Calculated properties

SrSbO2F [P21/m]
functional: DFT-r2SCAN
electron effective mass: 0.89 m_e

tetragonal CaLa2InO [#123]
functional: r²SCAN+rVV10
daylight transmission at 10 nm thickness: 31 %
energy width ΔE of the hyperbolic window: 0.00 eV
⟨ε2^inter⟩ (800–2500 nm): 24